Within r2SCAN molecular dynamics, the recoil ejection of O from the surface of initially bare cubic TaN(100), then modified (N replaced by O: 1.3 per nm²) (O recoil perpendicular to and away from the surface, outermost site, 1 O–Ta surface bond, cell area 0.77 nm², 0 K) (remark: not checked against measurements) is found to have an outward kinetic energy left to the O once it has escaped (estimated after a recoil of 9.049 eV) of 0.10 eV and an outward kinetic energy left to the O once it has escaped (estimated after a recoil of 12.59 eV) of 3.79 eV.